* tetragonal CaNi₃B (P4mm, tetragonal), on the lattice of CaPt3B: AM05 calculated bandgap energy 0.00 eV
* Ga3Al2P2Sb3 (R3m), +1% biaxial strain in the (0001) plane, other dimensions held: DFT-HSE06 calculated min. direct gap 0.811 eV, strain-induced change in total energy 2.534 meV atom⁻¹, mean in-plane stress σ∥ (positive = tensile) 1.566 GPa
* tetragonal Li₂RaGeSe₄ (I4̄2m, tetragonal): DFT-PBEsol lowest zone-centre optic mode frequency (negative when imaginary) 52.25 cm-1, average electronic part of the relative permittivity 5.886, directionally averaged long-wavelength refractive index 2.426
* rhombohedral ordered In₀.₄Ga₀.₄Al₀.₂N (R3m, rhombohedral): revPBE0 calculated min. direct gap 2.284 eV